Crystal, Space group, Functional, Calculated band gap [eV]
RbMgAsBr₆, P312, GW (G0W0 from r2SCAN), 4.94